Calculated properties

Task: estimate the hybrid DFT (HSE06) result for cobalt at the cadmium position in wurtzite cadmium(II) sulfide.
Answer: shortest Co–S bond length, q = 0 2.35 Å and off-center displacement of Co (charge state 0) 0.02 Å

Q: What does DD-RSH-CAM give for Co on W's site in 2H-WS2 (P63/mmc)?
A: The shortest Co–S bond length, q = 0 is 2.42 Å, the off-center displacement of Co (charge state 0) is 0.07 Å, the shortest Co–S bond length, q = -1 is 2.43 Å, the off-center displacement of Co (charge state -1) is 0.03 Å, the shortest Co–S bond length, q = -2 is 2.42 Å and the off-center displacement of Co (charge state -2) is 0.02 Å.

Task: estimate the hybrid DFT (HSE06) result for cobalt in an interstitial position in 3R-molybdenum(IV) sulfide.
Answer: shortest Co–S bond length, q = +2 2.36 Å, shortest Co–S bond length, q = +1 2.30 Å and shortest Co–S bond length, q = 0 2.15 Å